{"compound": "K4Tb3ErS8", "space_group": "R-3m", "method": "r2SCAN+rVV10", "hole mass (in the ab plane) [m_e]": 0.61, "hole mass (along c) [m_e]": 3.6}